r²SCAN with independent particles and HSE06's gap, where absorption reaches 1 per μm run on Cu2BeSiTe4 (I-4) (remark: by direct transitions alone, 0.46 eV above the indirect gap) finished: optical absorption edge taken at α = 1 μm⁻¹ = 1.81 eV
r²SCAN with independent particles and HSE06's gap, where absorption reaches 1 per μm run on BaMnBiF (P4/nmm), gap: HSE06, wavelength: 193, thickness: 500 finished: optical absorption edge taken at α = 1 μm⁻¹ = 1.44 eV
r²SCAN with independent particles and HSE06's gap, where absorption reaches 1 per μm run on BaGa2Sb2O7 (R32), gap: HSE06, wavelength: 589, thickness: 500 (remark: by direct transitions alone, 0.26 eV above the indirect gap) finished: optical absorption edge taken at α = 1 μm⁻¹ = 4.68 eV
r²SCAN with independent particles and HSE06's gap, where absorption reaches 1 per μm run on Y3Ge6N11 (P4bm) (remark: by direct transitions alone, 0.28 eV above the indirect gap) finished: optical absorption edge taken at α = 1 μm⁻¹ = 4.32 eV
r²SCAN with independent particles and r²SCANh's gap, where absorption reaches 1 per μm run on SrTi2O5 (Pnma), gap: own, wavelength: 589, thickness: 500 (remark: by direct transitions alone, 0.18 eV above the indirect gap) finished: optical absorption edge taken at α = 1 μm⁻¹ = 4.55 eV
r²SCAN with independent particles and G0W0's gap, where absorption reaches 1 per μm run on CdAlSbS (R3m) (remark: 0.98 eV above the gap) finished: optical absorption edge taken at α = 1 μm⁻¹ = 2.26 eV
r²SCAN with independent particles and HSE06's gap, where absorption reaches 1 per μm run on SmB3O6 (C2/c), gap: HSE06, wavelength: 589, thickness: 500 (remark: by direct transitions alone, 0.21 eV above the indirect gap) finished: optical absorption edge taken at α = 1 μm⁻¹ = 7.62 eV
r²SCAN with independent particles and HSE06's gap, where absorption reaches 1 per μm run on AgCuAl2Te4 (I-4) finished: optical absorption edge taken at α = 1 μm⁻¹ = 2.23 eV
an independent-particle absorption spectrum (r²SCAN, shifted to G0W0's gap) run on Si2BP (P2221) (remark: 0.53 eV above the gap) finished: optical absorption edge taken at α = 1 μm⁻¹ = 1.20 eV
r²SCAN with independent particles and HSE06's gap, where absorption reaches 1 per μm run on Sr5W3O14 (Cc), gap: HSE06, wavelength: 532, thickness: 500 (remark: by direct transitions alone, 0.58 eV above the indirect gap) finished: optical absorption edge taken at α = 1 μm⁻¹ = 4.55 eV
r²SCAN with independent particles and HSE06's gap, where absorption reaches 1 per μm run on NaSbTe2 (R-3m) (remark: by direct transitions alone, 0.33 eV above the indirect gap) finished: optical absorption edge taken at α = 1 μm⁻¹ = 1.53 eV
r²SCAN with independent particles and HSE06's gap, where absorption reaches 1 per μm run on copper antimony disulphide (Pnma) (remark: by direct transitions alone, 0.23 eV above the indirect gap) finished: optical absorption edge taken at α = 1 μm⁻¹ = 1.95 eV
an independent-particle absorption spectrum (r²SCAN+rVV10, shifted to G0W0's gap) run on α-As2Te3 (C2/m) (remark: by direct transitions alone, 0.10 eV above the indirect gap) finished: optical absorption edge taken at α = 1 μm⁻¹ = 0.85 eV
r²SCAN with independent particles and HSE06's gap, where absorption reaches 1 per μm run on CuNpSe2 (P21/c) finished: optical absorption edge taken at α = 1 μm⁻¹ = 1.58 eV
r²SCAN with independent particles and G0W0's gap, where absorption reaches 1 per μm run on Cd4BeTe5 (I-4) finished: optical absorption edge taken at α = 1 μm⁻¹ = 2.26 eV
r²SCAN+rVV10 with independent particles and HSE06's gap, where absorption reaches 1 per μm run on Cu2MgGeSe4 (I-42m) finished: optical absorption edge taken at α = 1 μm⁻¹ = 1.29 eV
r²SCAN with independent particles and HSE06's gap, where absorption reaches 1 per μm run on indium(III) molybdate (Pbcn) finished: optical absorption edge taken at α = 1 μm⁻¹ = 5.58 eV
r²SCAN+U with independent particles and r²SCAN+U's gap, where absorption reaches 1 per μm run on Ra2Cu3O5 (Cmmm) (remark: by direct transitions alone, 0.33 eV above the indirect gap) finished: optical absorption edge taken at α = 1 μm⁻¹ = 1.38 eV
r²SCAN with independent particles and HSE06's gap, where absorption reaches 1 per μm run on CuGaSnSe4 (I-4) finished: optical absorption edge taken at α = 1 μm⁻¹ = 1.47 eV
r²SCAN with independent particles and HSE06's gap, where absorption reaches 1 per μm run on Ga8O5(BO4)(BO3)3 (Cm) (remark: 1.05 eV above the gap) finished: optical absorption edge taken at α = 1 μm⁻¹ = 5.87 eV
r²SCAN with independent particles and HSE06's gap, where absorption reaches 1 per μm run on foordite (tin niobate), gap: HSE06, wavelength: 589, thickness: 500 (remark: by direct transitions alone, 0.13 eV above the indirect gap) finished: optical absorption edge taken at α = 1 μm⁻¹ = 2.67 eV
r²SCAN with independent particles and HSE06's gap, where absorption reaches 1 per μm run on scandium dioxide (C2/m) (remark: by direct transitions alone, 0.18 eV above the indirect gap) finished: optical absorption edge taken at α = 1 μm⁻¹ = 5.49 eV
r²SCAN with independent particles and HSE06's gap, where absorption reaches 1 per μm run on Pb4La2O7 (P-1) (remark: by direct transitions alone, 0.11 eV above the indirect gap) finished: optical absorption edge taken at α = 1 μm⁻¹ = 3.52 eV
r²SCAN+U with independent particles and HSE06's gap, where absorption reaches 1 per μm run on Mn5O8 (C2/m), gap: HSE06, wavelength: 589, thickness: 50 finished: optical absorption edge taken at α = 1 μm⁻¹ = 2.48 eV
r²SCAN+D4 with independent particles and HSE06's gap, where absorption reaches 1 per μm run on germanium(II) telluride (Pnma), gap: HSE06, wavelength: 589, thickness: 500 (remark: by direct transitions alone, 0.64 eV above the indirect gap) finished: optical absorption edge taken at α = 1 μm⁻¹ = 1.28 eV
r²SCAN+U with independent particles and r²SCAN+U's gap, where absorption reaches 1 per μm run on spinel CdFe2O4 (Fd-3m) (remark: by direct transitions alone, 0.08 eV above the indirect gap) finished: optical absorption edge taken at α = 1 μm⁻¹ = 2.48 eV
r²SCAN+rVV10 with independent particles and HSE06's gap, where absorption reaches 1 per μm run on ZnIn2SnP4 (I-42m) finished: optical absorption edge taken at α = 1 μm⁻¹ = 1.57 eV
r²SCAN with independent particles and G0W0's gap, where absorption reaches 1 per μm run on Sc2HfO5 (Cmcm), gap: G0W0, wavelength: 355, thickness: 500 (remark: by direct transitions alone, 0.07 eV above the indirect gap) finished: optical absorption edge taken at α = 1 μm⁻¹ = 7.45 eV
r²SCAN with independent particles and r²SCANh's gap, where absorption reaches 1 per μm run on Na3Bi2(BO3)3 (P21/c), gap: own, wavelength: 589, thickness: 500 (remark: by direct transitions alone, 0.07 eV above the indirect gap) finished: optical absorption edge taken at α = 1 μm⁻¹ = 4.69 eV
r²SCAN with independent particles and r²SCANh's gap, where absorption reaches 1 per μm run on Cu2SiSe3 (Cc), gap: own, wavelength: 589, thickness: 500 finished: optical absorption edge taken at α = 1 μm⁻¹ = 1.48 eV
r²SCAN with independent particles and r²SCAN's gap, where absorption reaches 1 per μm run on Cr8O21 (P-1), gap: own, wavelength: 612, thickness: 500 (remark: by direct transitions alone, 0.06 eV above the indirect gap) finished: optical absorption edge taken at α = 1 μm⁻¹ = 1.22 eV
r²SCAN with independent particles and HSE06's gap, where absorption reaches 1 per μm run on BaBi2O6 (P-31m), gap: HSE06, wavelength: 589, thickness: 500 (remark: 0.50 eV above the gap) finished: optical absorption edge taken at α = 1 μm⁻¹ = 3.46 eV